We ran r²SCAN on the (0 1 0) facet of Sr13Ir2 (P-1, no. 2) and found that its surface energy σ is 0.35 J/m2.
When the (101) surface of Ti8Rh7Al15 (Imm2) is calculated with r²SCAN, the surface energy σ is 2.10 J/m2.
When the (-111) surface of Sr8Cr7O28(SeO4) (P1) (no spin) is calculated with r²SCAN, the surface energy σ is 0.37 J/m2.
When the (1 1 0) facet of Zr2TiRh3 (Immm, no. 71) is calculated with r²SCAN, the surface energy σ is 1.98 J/m2.
When the (110) surface of BiMg2O2(AsO4) (Cmcm) is calculated with r²SCAN, the surface energy σ is 0.94 J/m2.
We ran r²SCAN on the (0 0 1) facet of NaLiAs2S4 (P1, no. 1) (remark: may be polar) and found that its surface energy σ is 0.22 J/m2.
We ran r²SCAN on the (1 0 -3) facet of Tb4Co2C3 (P2/m, no. 10) and found that its surface energy σ is 1.41 J/m2.
We ran r2SCAN+rVV10 on the (0 2 1) facet of BaBiO2(NO3) (Cm, no. 8) (remark: perhaps lowered by a distortion) and found that its surface energy σ is 0.62 J/m2.
When the (110) surface of Mn3Pd7 (C2/m) is calculated with r²SCAN, the surface energy σ is 1.76 J/m2.
When the (001) surface of Co5Al4Si (P4/mmm) is calculated with r²SCAN, the surface energy σ is 2.56 J/m2.
When the (01-18) facet of BiScTe3 (R3m, no. 160) is calculated with r2SCAN+D4, the surface energy σ is 0.43 J/m2.
When the (100) surface of rock-salt PbTe (Fm-3m) is calculated with r2SCAN+rVV10, the surface energy σ is 0.36 J/m2.
We ran r²SCAN on the (1 0 0) facet of ZrPtZn5 (P4/mmm, no. 123) and found that its surface energy σ is 1.50 J/m2.
We ran r²SCAN on the (011) surface of Sc2Ta3Ge4 (P21/c) and found that its surface energy σ is 1.42 J/m2.
We ran r²SCAN on the (1 0 3) facet of TlAgZn2S4 (I-42m, no. 121) and found that its surface energy σ is 0.48 J/m2.
We ran r2SCAN+rVV10 on the (0 0 1) facet of TlSbP2S6 (P2_1, no. 4) and found that its surface energy σ is 0.31 J/m2.